compound  symmetry  theory  remark  result
KLiTe  P-6m2  r²SCAN+D3(BJ)  -  formation enthalpy -1.20 eV per atom
Pt2TaSe2S3Te  Cm, #8  DFT-LDA  doubtful: it includes the strain energy of another functional's geometry  mixing enthalpy with respect to Cm TaPt2Se5Te and Cm TaPt2S5Te -27.60 meV/atom